First-principles data

HfSiO4 (I41/amd), Al on Si's site next to F on O's site, charge 0, Cs symmetry, atom: the defect's Al, with 3 O and 1 F as neighbours | r2SCAN | single-atom (Einstein) wavenumber (stiffest axis, with all other atoms held) 700 cm-1 | single-atom (Einstein) wavenumber (middle axis, with all other atoms held) 544 cm-1 | single-atom (Einstein) wavenumber (softest axis, with all other atoms held) 454 cm-1
amorphous In-Ga-Zn-O (In:Ga:Zn = 1:1:2), O atom (bonded to 2 In and 1 Zn; 3.42 Å from the defect) at an O vacancy (charge 0; the missing O was bonded to 2 In and 2 Zn; nearest metals Zn at 1.6 Å, In at 1.9 Å, In at 2.4 Å, Zn at 2.6 Å and Ga at 3.3 Å) | r2SCAN (remark: such values missed their lab check; a learned potential made the glass) | quadrupole coupling C_Q of ¹⁷O 3.80 MHz | field-gradient asymmetry η 0.22
dissociation of adsorbed SiCl2OC(CH3)(CHC(CH3)(O)) into adsorbed SiClOC(CH3)(CHC(CH3)(O)) and an adsorbed Cl atom on the Co/Si-terminated (110) surface of CoSi2 | harmonic transition-state theory on optB88-vdW//rev-vdW-DF2 (remark: the same calculation in rev-vdW-DF2 missed its lab check on barriers) | log10 of the forward rate constant in s⁻¹ (200 °C) 10.2 | log10 of the forward rate constant in s⁻¹ (300 °C) 10.6 | log10 of the forward rate constant in s⁻¹ (400 °C) 10.9 | log10 of the backward rate constant in s⁻¹ (300 °C, per site at unit coverages) 10.3
monoclinic hafnium dioxide, iron in an interstitial position, net spin 3 μB at charge +3 and 4 μB at charge +2 | DD-r²SCAN | transition level above valence band (+3/+2) 2.09 eV | transition level below conduction band (+3/+2) 4.49 eV
Ge(111) with a full layer of Br, one on each top Ge atom, etch step (*Ge)3GeBr + HCl(g) → (*Ge)2GeBrCl + *GeH (HCl breaking the Ge-Ge back bond), 1.25 nm² cell | r²SCAN+rVV10 (remark: not checked against measurements) | adsorption energy before reaction (negative if bound) -0.19 eV | reaction energy (from the separated reactants to the product) 1.77 eV
clean 4H-SiC(11-20) surface, surface C atom (bonded to 3 Si, and to B of the adsorbate; 0.1 Å above the adsorbate-free surface's top heavy atom) beside reacted BCl3 (split into BCl2 (on C and Si) and Cl (on Si)), coverage 0.93 per nm² | r²SCAN on r²SCAN+rVV10 geometries (remark: other products may be lower) | Bader charge of C (ground state) -2.65 e | Bader charge of C (with the core hole, counting its charge) -2.35 e
hydroxylated α-Al2O3 (0001) facet with bridge-bonded OH at a surface concentration of 15.3/nm², surface O atom (bonded to 2 Al, and to Al of the adsorbate; accepting an H bond from O; level with the adsorbate-free surface's top heavy atom) beside the adsorbed product of the step O-AlMe2* → O-Al(CH2)* + CH4 (earlier: AlMe3 monomer binds at O-H and loses Me as CH4), coverage 0.73 per nm² | HSE06 ΔSCF on r²SCAN+rVV10 geometries (remark: its lab check passed, but had no case like this; the product may have lower forms) | core-level O 1s binding energy (from the vacuum level of the adsorbate-free surface, calibrated to one measured line) 533.66 eV | core-level O 1s binding-energy shift (relative to the substrate's own line) -0.50 eV
tungsten diselenide (WSe2), W primary knock-on atom (PKA), 2H polytype, bonded to 6 Se, 150-atom cell at 0 K, at r2SCAN+rVV10's lattice, kicked about 3° off [10-10], 65° from pointing at a bonded neighbour, on a line that passes 1.5 Å from the W atom 2.9 Å ahead, one trajectory after a recoil of 29.7 eV | r²SCAN molecular dynamics | kinetic energy of the struck atom (at 1057.03 fs) 0.13 eV
•Si≡Si3 defect near the HfO2/Si(001) interface, 0.6 Å into the Si from interface 1, the upper (001) face of Si against HfO2, total charge +1, reaction: Si-H → bare Si + H in a nearby bond | r2SCAN (remark: one path at one site in one model; only H's modes are counted; the same calculation in HSE06 missed its lab check) | zero-point correction to the forward barrier (with hydrogen) -0.067 eV | zero-point correction to the forward barrier (with deuterium) -0.047 eV | zero-point correction to the reverse barrier (with hydrogen) -0.054 eV | zero-point correction to the reverse barrier (with deuterium) -0.038 eV | zero-point correction to the reaction energy (with hydrogen) -0.013 eV | zero-point correction to the reaction energy (with deuterium) -0.009 eV
Si(001)-2×1 surface without adsorbates, band of the bend of SnH bonded to three Si (2 modes per cell) at the reacting site after the step GeH4(g) → GeH3* + H* (at the two atoms of one dimer (bare Si and bare Sn)), 2.4 nm² cell | PBEsol (remark: not checked against measurements; the product may have lower forms; rough, from few k-points) | infrared intensity (per cell, summed over both in-plane directions) 820 km/mol
aluminum nitride (AlN) (P6_3mc), ordered alloy with Be substituting for 1 of 8 Al atoms, wurtzite structure, neutral Al7BeN8 cell of symmetry P3m1, in tension along [0001], other stresses relaxed | r2SCAN (remark: the cell distorts with no load, and only one orientation of that was followed) | distance between the Al-N neighbours that the load stretches most (at 12.5% tensile strain) 2.070 Å | distance between the Al-N neighbours that the load stretches most (at 15% tensile strain) 2.142 Å | distance between the Al-N neighbours that the load stretches most (at 16.5% tensile strain) 2.218 Å | distance between the Al-N neighbours that the load stretches most (at 17.5% tensile strain) 2.260 Å | distance between the Al-N neighbours that the load stretches most (at 18.8% tensile strain) 2.337 Å | distance between the Al-N neighbours that the load stretches most (at 20% tensile strain) 2.464 Å
vapor-phase ligand metathesis of RuH2(O)F2 with AlH3 giving RuH3(O)F and AlH2F | ωB97X-D3(BJ) | Al-H distance (reacting bond in the second reactant) 1.59 Å | Al-H Mayer bond order (reacting bond in the second reactant) 0.95 | Hirshfeld charge on the Al in the second reactant 0.49 e